Computed values

The initial uptake of SiH2I2 after the inhibitor (dimethylamino)trimethylsilane (100 Pa; a full layer wherever it stays) on Si(100)-(2×1), with one H on each dimer atom versus methylated amorphous SiO2 (a model of SiOCH), with 2.8 Si-CH3 and 1.4 OH per nm² (precursor at 10 Pa) was studied in transition-state theory on HSE06-D3(BJ)//r²SCAN+rVV10 (no better than guessing on published processes) (remark: r2SCAN+rVV10 missed its lab check on sticking probabilities; first steps on ideal surfaces, not a film's selectivity; one patch of a glass that a learned potential made; the limits are for a further step that takes 1 s or no time; the slab may have a lower form; this approach missed its lab check on selectivity; uptake on H-terminated Si is rough; uptake on SiOCH may be too low), where its lower bound on log10 of the uptake rate on hydrogen-terminated silicon relative to SiOCH at 250 °C equals -1.4, its lower bound on log10 of the uptake rate on hydrogen-terminated silicon relative to SiOCH at 400 °C equals -0.8, its lower bound on log10 of the uptake rate on hydrogen-terminated silicon relative to SiOCH at 550 °C equals -0.5, its upper limit at 250 °C of log10(uptake rate on H-terminated Si / uptake rate on SiOCH) equals 0.6, its upper limit at 400 °C of log10(uptake rate on H-terminated Si / uptake rate on SiOCH) equals 0.7 and its upper limit at 550 °C of log10(uptake rate on H-terminated Si / uptake rate on SiOCH) equals 0.8.